DFT results

Q: What does DFT (r2SCAN) give for TiW3B4 [No. 25]?
A: The bulk modulus B is 326 GPa.